| Compound | Symmetry | Case | Method | Remark | Result |
|---|---|---|---|---|---|
| wurtzite GaN | P63mc | B on Ga's site next to Ca on Ga's site, net spin 1 μB at charge 0 and 0 μB at charge -1 | HISS + one-dimensional multiphonon theory with HSE06 coupling | such values missed their lab check badly, and real capture can be far faster | direct multiphonon capture cross-section at 300 K (electron capture at charge 0) 2.7e-24 cm²; direct multiphonon capture cross-section at 300 K (hole capture at charge -1) 6.5e-15 cm² |
| ordered Hf0.5Zr0.5O2 | No. 7 | nitrogen replacing oxygen, 2Hf+1Zr-coordinated O site (mean 2.11 Å), net spin polarization 1 μB in the +2 charge state and 0 μB in the +1 charge state, +1 state taken in its metastable configuration | r²SCAN + one-dimensional multiphonon theory with HSE06 coupling | other routes probably dominate; such values missed their lab check badly, and real capture can be far faster | direct multiphonon capture cross-section at 300 K (electron capture at charge +2) 6.7e-23 cm² |
| rutile GeO2 | No. 136 | silver replacing germanium, spin magnetic moments of 1 and 2 μB in charge states 0 and -1, respectively | r²SCAN + one-dimensional multiphonon theory with HSE06 coupling | other routes probably dominate; such values missed their lab check badly, and real capture can be far faster | direct multiphonon capture cross-section at 300 K (electron capture at charge 0) 2.1e-21 cm² |
| diamond cubic Si | - | tin on a lattice site complexed with the carbon interstitial, spin magnetic moments of 1 and 0 μB in charge states +1 and 0, respectively | DD-r²SCAN + one-dimensional multiphonon theory with HSE06 coupling | from an extrapolated curve; other routes probably dominate; such values missed their lab check badly, and real capture can be far faster | direct multiphonon capture cross-section at 300 K (hole capture at charge 0) 4.7e-16 cm² |